DFT results

CaPd2GaGe (space group P4/nmm), (100)-oriented surface, t_film = 8.3 Å / DFT (PBEsol) / work function φ: 3.86 eV
Pd2Ga2Al (space group P-3m1), (11-20)-oriented surface, t_film = 8.4 Å / r2SCAN+rVV10 / work function φ: 4.81 eV
BaPdAlSi2 (space group I-4m2), (100)-oriented surface, t_film = 6.4 Å / DFT (PBEsol) / work function φ: 3.71 eV
BaIr2B2 (space group I4/mmm), (101) surface, 11.1 Å film / r2SCAN meta-GGA / work function φ: 4.26 eV